First-principles data

amorphous In-Ga-Zn oxide (In:Ga:Zn = 3:1:2), Zn atom (bonded to 4 O; 3.36 Å from the defect) at an O vacancy holding one H (charge +1; as H on metal; the missing O was bonded to 3 In; nearest metals In at 2.1 Å, In at 2.2 Å, In at 2.6 Å, Zn at 3.3 Å and Zn at 3.5 Å)
functional: DFT-r2SCAN
remark: not checked against measurements; a learned potential made the glass; without the cell's charged background, about 0.2 eV higher per unit of positive charge; with the core hole its sign may differ
initial-state ΔBE(Zn 1s) vs. the Zn mean in the defect-free film: 0.38 eV
initial-state Zn 1s core-level shift (CLS) from the same atom's binding energy in the pristine structure: 0.09 eV

adsorbed atomic silicon on Si/Ti-terminated Ti₅Si₃(0001), 1.44 nm² cell
functional: rev-vdW-DF2
remark: not checked against measurements; at best metastable in rev-vdW-DF2; the program warned about an electronic state
average formation energy per adsorbate at a coverage of 19.4 nm⁻², relative to gas-phase SiH₄ and H₂: -0.17 eV

amorphous HfO₂ surface bearing 6.7 OH groups per nm², reaction [C4H9S]* + Ru(EtCp)2 → EtCp* + [C4H9S]Ru(EtCp) (Ru(EtCp)2 = bis(ethylcyclopentadienyl)ruthenium) at a full inhibitor layer of butanethiol (bound by BuSH + OH* → C4H9S* + H2O; 3.3 per nm²), less one molecule per cell,, 1.19 nm² cell
functional: HSE06-D3(BJ)//r2SCAN+rVV10
remark: not checked against measurements; a lower path may exist; from a constrained structure, not a true saddle; one patch of a glass that a learned potential made; the constraint may raise the top; the true top may be higher
TS energy relative to separated reactants: 2.96 eV
activation energy Ea referenced to the adsorbed state: 4.10 eV

intermetallic CaCu₄Al₈ (space group I4/mmm), r2SCAN structure
functional: LAK + Boltzmann transport with a constant relaxation time
remark: the same calculation in r2SCAN missed its lab check on Hall coefficients for a constant mean free path
normal Hall coefficient at 295 K (low field along a, negative for n-type conduction): 6.37 ×10⁻¹⁰ m³/C
low-field ordinary Hall coefficient RH at 295 K for B ∥ c: 2.41 ×10⁻¹⁰ m³/C
ordinary Hall coefficient R0 in the weak-field limit at 295 K, averaged over directions (negative for electron-like carriers): 5.05 ×10⁻¹⁰ m³/C